{"formula": "Si(110) with H termination away from the reaction site", "case": "reaction InCl3(g) → InCl2* + Cl* (dissociative adsorption) at two bonded surface atoms (bare Si and bare Si), 1.25 nm² surface cell", "xc": "r2SCAN+rVV10", "bond distance of the new In-Si bond in the product state [Å]": 2.56, "bond distance of the new Cl-Si bond in the product state [Å]": 2.10}